[r²SCAN-L] CdInAsS [R3m], -0.75% uniaxial strain along [0001]: volume = 27 Å³ per atom
[BEEF-vdW] Zn2MgSe3 [P-4m2]: volume = 25 Å³ per atom
[rVV10] MoMn3S8 [R-3m] (remark: doubtful): formation energy from the elements = -0.7 eV atom⁻¹
[DFT-LDA] ZnAg2Sr [R3m]: mean density of states in a window of roughly ±0.2 eV centred on EF = 0.426 states/eV per atom, average electron speed at the Fermi level = 7.684 10⁵ m/s
[GGA-PBEsol] Rb2N3I [P4/mbm]: theoretical electronic band gap = 4.1 eV
[PET-OMat-S (machine-learned potential)] Al5InN4Sb2 [R3]: formation energy from the elements = -0.5 eV atom⁻¹
[PET-OMAD-S (machine-learned potential)] Ge2N2O [I4/mmm] (remark: doubtful: the cell is unstable against strain in DFT): elastic tensor component C11 = 202.1 GPa, elastic tensor component C12 = 235.8 GPa, elastic tensor component C13 = 69.13 GPa, elastic tensor component C33 = 344.9 GPa, elastic tensor component C44 = 46.71 GPa
[PET-OMat-S (machine-learned potential)] InGaAsBi [P-4m2]: elastic tensor component C44 = 26.96 GPa, Poisson's ratio (Voigt–Reuss–Hill average) = 0.285, polycrystalline longitudinal sound velocity = 3.283 km/s, isotropic aggregate VS = 1.802 km/s, ΘD (elastic) = 189.1 K
[PET-OMat-S (machine-learned potential)] AlIrV6 [Pm-3]: polycrystalline longitudinal sound velocity = 6.142 km/s, isotropic aggregate VS = 3.301 km/s, ΘD (elastic) = 458.9 K
[TM] beta-cobalt monoaluminide: mean density of states in a window of roughly ±0.2 eV centred on EF = 0.424 states/eV per atom, average electron speed at the Fermi level = 3.068 10⁵ m/s
[GGA-PBEsol] LuCuSnS3 [P21/m] (remark: without LO-TO splitting): maximum zone-center phonon frequency (no LO-TO splitting) = 305 cm-1
[GGA-PBEsol] Cd2Li2K2Se3S [C2]: formation energy from the elements = -1.0 eV atom⁻¹
[MACE-MPA-0 (machine-learned potential)] SnNbTi2 [Ama2]: lowest Γ-point phonon frequency excluding acoustic modes (imaginary reported as negative) = 82.38 cm-1
[r²SCAN] Al2Ba2O5 [I-42m]: average electron effective mass = 0.55 m₀
[r²SCAN] Cd2SeS [P3m1], 4 + 4 superlattice: volume = 27 Å³ per atom
[GGA-PBEsol] MgTi2Au3 [P4/mmm] (remark: without LO-TO splitting): maximum zone-center phonon frequency (no LO-TO splitting) = 243 cm-1
[sX-LDA] WFeF6 [Fm-3m]: theoretical electronic band gap = 1.8 eV
[HSE06@PBE] Na2KSb [Fm-3m]: theoretical minimum direct band gap = 1.448 eV [experimental value: band gap = 1.0 eV (cubic, AlCu2Mn type, p-type)]
[GGA-PBEsol] Ge3Se4O2 [P1], biaxially strained by +2.4% in the (010) plane: lowest Γ-point phonon frequency excluding acoustic modes (imaginary reported as negative) = 44.86 cm-1, mean clamped-ion dielectric constant = 7.990, direction-averaged n(0) = 2.827
[HSE06+D3] CdPb2I6 [P-31m], biaxially strained by -2.25% in the (0001) plane: perpendicular strain ε⊥ along the (0001) normal = 1.961 %
[HSE] MoTi3N4 [P-6m2] (remark: without LO-TO splitting): maximum zone-center phonon frequency (no LO-TO splitting) = 607 cm-1
[MS-B86bl] InPt2F8 [C2/m], biaxially strained by +3% in the (010) plane: mean density of states in a window of roughly ±0.4 eV centred on EF = 0.220 states/eV per atom
[r²SCAN+SOC] Zn2AuCaSi [I4mm], -2.4% [100] uniaxial strain: mean density of states in a window of roughly ±0.2 eV centred on EF = 0.305 states/eV per atom, strain-induced change in total energy = 4.085 meV atom⁻¹, uniaxial stress (tension positive) = -2.728 GPa
[r²SCAN] GaAlIn2Te4 [P1]: volume = 33 Å³ per atom
[MACE-MPA-0+D3(BJ) (machine-learned potential)] alpha-oxygen, at 1.5 GPa: volume = 17 Å³ per atom
[MACE-MPA-0 (machine-learned potential)] Cd2Si2PSbAs2 [C2]: K0 = 59 GPa
[GW (G₀W₀@r²SCAN)] AlHI [Immm]: theoretical electronic band gap = 1.2 eV
[r²SCAN] BiLaCs2S4 [P2/m] (remark: without LO-TO splitting): maximum zone-center phonon frequency (no LO-TO splitting) = 256 cm-1
[r²SCAN] HfNb2Te6 [P-31m]: theoretical electronic band gap = 0.0 eV
[r²SCAN] B-V2O5 [C2/c], +4.5% shear strain between [001] and [010]: average nearest-neighbor distance = 1.688 Å, smallest first-neighbour distance of oxygen = 1.610 Å, first-shell O bond distance (max.) = 1.800 Å
[GGA-PBEsol] PtAg [P4/nmm]: volume = 16 Å³ per atom
[HSE] Cu4Rh2La [I4/mmm]: theoretical electronic band gap = 0.0 eV